Simulation summary

1. amorphous InGaZnO4, O atom (bonded to 3 In and 1 Zn; 3.41 Å from the defect) at interstitial H (charge -1; as a hydroxyl; nearest metals Zn at 2.6 Å, Zn at 2.7 Å, In at 2.7 Å, Ga at 3.1 Å and Ga at 3.3 Å): HSE06 on r2SCAN geometries (remark: such values missed their lab check; a learned potential made the glass; metals trap two of the electrons, and in HSE06 such forms are almost never as stable as charge +1; includes a lasting rearrangement of the glass) ¹⁷O NMR quadrupolar coupling parameter C_Q 0.86 MHz
2. amorphous SiO2 surface at a coverage of 4.1 OH per nm², C atom (in C8H18N2W; bonded to N and 3 C; one of 2 alike) of the adsorbed product of the step O-H* + O-W(NtBu)2(NMe2)* → (O)2W(NtBu)2* + HNMe2 (earlier: W(NtBu)2(NMe2)2 binds at O-H and loses NMe2 as HNMe2), at a coverage of 0.69/nm²: HSE06 ΔSCF on r2SCAN+rVV10 geometries (remark: not checked against measurements; one small patch, and a learned potential made the glass; the surface is metastable, as it has a lower form; the product may have lower forms) core-level C 1s binding-energy shift (relative to C bonded to N and 3 C in gaseous W(NtBu)2(NMe2)2) 0.04 eV
3. reaction MoCp2Cl2* + BH2* → MoCp2Cl* + BH2Cl* on Mo(110): r2SCAN+rVV10//rev-vdW-DF2 (remark: the same calculation in rev-vdW-DF2 missed its lab check; the barrier may be far too high, as the path may not begin at the reactant's lowest pose) energy barrier measured from the isolated adsorbed reactants 1.82 eV